First-principles data

H interstitial in low-density amorphous InGaZnO4 (5.53 g/cm³), q = +1, O–H group with O–Zn = 2.12 Å, O–In = 2.17, 2.21 Å, H···O = 1.85 Å to the next O / r²SCAN (remark: a learned potential made the glass; this method's wavenumbers just missed their lab check) / harmonic O-H stretch wavenumber 3338 cm-1 / O-H bond length 0.986 Å / Bader charge of H 0.61 e
hydrogen interstitial defect in a-In-Ga-O, In/Ga = 1/1, charge -1, H bonded to an O whose neighbours are Ga at 1.87 Å, Ga at 2.22 Å, In at 2.36 Å, next O at 1.76 Å from the H / r²SCAN (remark: a learned potential made the glass; this method's wavenumbers just missed their lab check) / harmonic O-H stretch wavenumber 3294 cm-1 / O-H bond length 0.987 Å / Bader charge of H 0.61 e
hydrogen interstitial defect in a-In-Ga-O, In/Ga = 1/5, charge +1, H bonded to an O whose Ga neighbours lie at 1.89 and 1.90 Å, next O at 1.58 Å from the H / r²SCAN (remark: a learned potential made the glass; this method's wavenumbers just missed their lab check) / harmonic O-H stretch wavenumber 2714 cm-1 / O-H bond length 1.018 Å / Bader charge of H 0.65 e
H at an interstitial site in amorphous In-Ga-Zn oxide (In:Ga:Zn = 1:1:4 at. ratio), hydroxyl on Zn and In (O–metal distances 1.93 and 2.22 Å in that order), charge -1, closest O to H outside the hydroxyl at 2.49 Å / r²SCAN (remark: a learned potential made the glass; this method's wavenumbers just missed their lab check) / harmonic O-H stretch wavenumber 3750 cm-1 / O-H bond length 0.965 Å / Bader charge of H 0.56 e